First-principles data

Formula	Space group	Functional	Remark	Mixing enthalpy with respect to I4/mcm RbHI2 and I4/mcm KHI2 [meV per atom]
KRbH2I4	I422, no. 97	LDA (VWN)	doubtful: it includes the strain energy of another functional's geometry	2.511